Formula & Space group & Theory & Remark & Energy relative to the composition-weighted average of In₄GaAs₅ and Al₄GaAs₅ in their R3m forms [meV per atom] \\
\hline
Al₃InGaAs₅ & Pm, #6 & SCAN & doubtful: it includes the strain energy of another functional's geometry & 6.467 \\